DFT results

compound & symmetry & functional & result \\
\hline
CoMoTiW & Imm2 & r2SCAN meta-GGA & ν (Hill average) 0.325; longitudinal sound speed in the polycrystalline material 5.506 km s⁻¹; transverse elastic wave velocity in the polycrystal 2.803 km s⁻¹; elastic Debye temperature θD 381.2 K \\
MoZn12 & Im-3 & PBEsol+DMFT & largest screened d-shell local moment in the paramagnetic phase 0.163 μ_B; instantaneous d-shell moment (maximum over sites) 1.721 μ_B; quasiparticle mass enhancement 1/Z 1.054 \\